Relaxed structures from a DFT study of the aqueous cleavage of the Ga-As bond of GaCl2(H2O)-AsH2 (a cluster model of GaAs) by OH⁻; 3 further explicit waters, hydrolysis

They can include metastable forms and fragments. Learned potentials proposed many of the starting structures.

The reactants' complex (1 As, 2 Cl, 1 Ga, 11 H and 5 O atoms, charge -1, singlet), relaxed in B3LYP-D4 in a continuum of water:
20
pbc="F F F"
O -1.379 0.67 2.325
Ga 0.873 -1.019 -1.272
Cl 2.561 -2.522 -1.497
Cl 0.606 -0.158 -3.378
As -1.222 -1.8 -0.31
O 1.593 0.387 -0.241
O -0.373 2.244 0.198
O 1.213 -0.252 2.359
O -1.818 1.778 -2.116
H -1.887 0.011 1.825
H -0.476 0.272 2.401
H -1.388 -2.904 -1.352
H -0.515 -2.729 0.675
H 2.477 0.665 -0.525
H 0.393 1.647 0.009
H -0.822 1.799 0.95
H 1.433 -0.038 1.413
H 1.274 -1.218 2.415
H -1.203 1.204 -2.606
H -1.34 1.962 -1.271

The products' complex (1 As, 2 Cl, 1 Ga, 11 H and 5 O atoms, charge -1, singlet), relaxed in B3LYP-D4 in a continuum of water:
20
pbc="F F F"
O 0.067 -0.507 -0.213
Ga -1.133 0.886 0.033
Cl -1.336 1.36 2.208
Cl -3.149 0.347 -0.761
As -1.938 -2.964 1.246
O 2.455 0.191 0.897
O 1.506 -0.209 -2.558
O 2.31 2.179 -1.119
O -0.412 2.315 -0.895
H 0.941 -0.441 -1.786
H -0.3 -1.346 0.122
H -3.124 -3.501 0.456
H -1.836 -4.203 2.128
H 2.278 0.535 1.784
H -2.815 -2.209 2.236
H 1.911 0.633 -2.265
H 1.574 -0.118 0.562
H 2.504 1.574 -0.37
H -0.836 3.156 -0.668
H 1.334 2.325 -1.038

An intermediate (1 As, 2 Cl, 1 Ga, 11 H and 5 O atoms, charge -1, singlet), relaxed in B3LYP-D4 in a continuum of water:
20
pbc="F F F"
O -0.897 0.127 1.478
Ga -0.829 0.434 -0.367
Cl 0.866 2.3 0.051
Cl -2.491 -1.211 -0.853
As -2.225 2.301 -1.315
O 0.437 -0.362 -1.489
O 1.213 -2.758 -0.549
O 3.04 0.364 1.468
O 1.16 -1.619 2.002
H 0.905 -1.895 -0.944
H -1.672 -0.429 1.656
H -2.526 3.413 -0.353
H -1.588 3.042 -2.453
H 1.224 0.205 -1.508
H 0.403 -0.994 1.869
H 0.493 -3.384 -0.721
H -3.584 1.975 -1.864
H 2.444 1.005 1.033
H 2.438 -0.384 1.698
H 1.188 -2.128 1.16

An intermediate (1 As, 2 Cl, 1 Ga, 11 H and 5 O atoms, charge -1, singlet), relaxed in B3LYP-D4 in a continuum of water:
20
pbc="F F F"
O 0.166 0.988 -1.452
Ga -1.579 0.521 -1.042
Cl -2.562 -0.57 -2.695
Cl -2.812 2.22 -0.366
As -1.29 0.681 3.239
O -1.409 -0.719 0.405
O 1.613 0.728 0.906
O 1.348 -1.29 -2.416
O 0.92 -1.922 0.253
H 0.226 1.787 -1.997
H 0.986 -0.403 -2.171
H -0.435 1.897 2.863
H -0.086 -0.049 3.846
H -0.556 -1.268 0.332
H 1.151 0.927 0.057
H 0.914 0.839 1.578
H 2.286 -1.138 -2.607
H -1.352 -0.251 1.365
H 1.349 -1.111 0.612
H 1.123 -1.867 -0.711
